With rev-vdW-DF2//r²SCAN+rVV10, we obtain for the reaction H(g) + SiH2Cl* → SiH2* + HCl(g) (abstraction by a radical) at a surface C atom on diamond(001)-2×1 with H on all other surface sites (neighbouring C capped by H, 1.01 nm² simulation cell) (remark: r2SCAN+rVV10 missed its lab check on barriers) a ΔE‡ (from the adsorbed state) of 0.42 eV, a relative energy of the transition state (zero = separated reactants) of 0.32 eV, a reverse activation energy from the adsorbed products of 0.34 eV and an Ea,overall incl. desorption (largest energy increase from any state to a later one) of 0.42 eV. With r²SCAN+rVV10, we obtain for lanthanum and phosphorus co-doped tetragonal-phase Hf0.5Zr0.5O2 (P42/nmc), at 3.12% and 3.12% of cation sites, respectively (stress-free, Hf15Zr15LaPO64 SQS supercell, one configuration) (remark: the tetragonal cell is distorted, and is tetragonal only on average) an average transverse effective charge Z*T of La of 4.21 e, an average transverse effective charge Z*T of Hf of 5.30 e, an average transverse effective charge Z*T of Zr of 5.37 e, an average transverse effective charge Z*T of P of 4.08 e and an average transverse effective charge Z*T of O of -2.63 e. Calculations on adsorbed H2O on chd-precovered (1.2 nm⁻²) Ru(10-15) (1.69 nm² cell, chd: 1,3-cyclohexadiene) with rev-vdW-DF2 yield a Bader charge on the adsorbate (net) of -0.02 e, a work-function difference between the surface with and without the adsorbate of 0.02 eV and a harmonic ν_max of the adsorbate of 3420 cm-1. Calculations on a near-interface As vacancy at Al2O3 on As-terminated GaAs(001) (6.5 Å into the GaAs from interface 1, the upper As-terminated (001) face of GaAs against Al2O3, at a site bonded to 4 Ga) with HISS (remark: one site in one model; the same calculation in HSE06 missed its lab check) yield an effective correlation energy U_eff at charge state +2 of -0.36 eV and an effective correlation energy U_eff at charge state +1 of 1.12 eV. With harmonic transition-state theory on RPBE//rev-vdW-DF2, we obtain for the reaction H2O* + O* → 2 OH* on Al/Cu-terminated η2-CuAl(001) (axes b < c < a) a log10 of the forward rate constant in site⁻¹ s⁻¹ at 200 °C and unit coverages of 11.0, a log10 of the forward rate constant in site⁻¹ s⁻¹ at 300 °C and unit coverages of 11.2, a log10 of the forward rate constant in site⁻¹ s⁻¹ at 400 °C and unit coverages of 11.4 and a log10 of the backward rate constant in site⁻¹ s⁻¹ at 300 °C and unit coverages of 4.6. Calculations on an F atom (in F4W; bonded to W; F-W 1.93 Å; one of 2 alike) of the adsorbed product of the step WF5* → WF4* + F* (earlier: WF6 dissociates at its bond to F) on clean Ge(100)-p(2×2) with buckled dimers (surface coverage 0.78 nm⁻²) with HSE06 ΔSCF on r²SCAN+rVV10 geometries (remark: its lab check passed, but had no case like this; the product may have lower forms; less sure, as electrons probably drifted into a level that the hole pulls down) yield a F 1s BE (vs. E_vac of the adsorbate-free surface, one-point calibration to experiment) of 688.49 eV. With RPBE ΔSCF on r²SCAN+rVV10 geometries, we obtain for a C atom (bonded to O and Co, and to Ti of the surface; one of 2 alike) of intact adsorbed CoCp(CO)2 on clean (100)-oriented TiN surface (surface coverage 0.86 nm⁻²) (remark: its lab check passed, but had no case like this; partly dissociated, with a bond stretched by over 18%) a C 1s binding energy (referenced to the Fermi level, calibrated to one measured line) of 285.84 eV. With HSE06 on r²SCAN geometries, we obtain for a Zn atom (bonded to 4 O; 3.90 Å from the defect) (the lower in coupling of 2 such) at an O vacancy with one H 3.5 Å away (charge -1; as H on metal; the missing O was bonded to 1 In and 3 Zn; the metals nearest to the vacant site are Zn at 1.5 Å, Zn at 2.0 Å, Zn at 2.1 Å, In at 2.1 Å and In at 3.5 Å) in amorphous In-Zn oxide (In:Zn = 1:3) (remark: such values missed their lab check; a learned potential made the glass; it may ionize in a larger cell; metals trap two of the electrons, and in HSE06 such forms are almost never as stable as charge +1; the sign means little, as η is near 1) a ⁶⁷Zn NMR quadrupolar coupling parameter C_Q of -19.7 MHz.